Ni3Sn2Bi2 (Cm, No. 8), (010) in-plane biaxial strain of -1%
functional: DFT (PBEsol)
total energy per atom referenced to zero strain: 1.789 meV per atom
average in-plane stress (tensile positive): -1.534 GPa

tetragonal Sr2NiWO6
functional: rSCAN
net magnetic moment μ: 0.2 μB per atom